{"compound": "scission of surface-bound Ni(CO)3 into surface-bound Ni(CO)2 and CO on Ni(111)", "method": "harmonic transition-state theory on rev-vdW-DF2", "remark": "this method missed its lab check on barriers; no saddle was found on the path", "log10 of the forward rate constant in s⁻¹ (200 °C)": 13.0, "log10 of the forward rate constant in s⁻¹ (300 °C)": 13.1, "log10 of the forward rate constant in s⁻¹ (400 °C)": 13.1}
{"compound": "the reaction SiH4* + Cl* → SiH3* + HCl* on Si-terminated MnP-type RhSi(011) (axes b < a < c) precovered with 8.8 Cl per nm²", "system": "1.58 nm² cell", "method": "harmonic transition-state theory on optB88-vdW//rev-vdW-DF2", "remark": "the same calculation in rev-vdW-DF2 missed its lab check on clean surfaces' barriers; DFT didn't follow the whole path", "log10 of the forward rate constant in s⁻¹ (200 °C, per site at unit coverages)": -1.3, "log10 of the forward rate constant in s⁻¹ (300 °C, per site at unit coverages)": 0.8, "log10 of the forward rate constant in s⁻¹ (400 °C, per site at unit coverages)": 2.3, "log10 of the backward rate constant in s⁻¹ (300 °C, per site at unit coverages)": 1.2}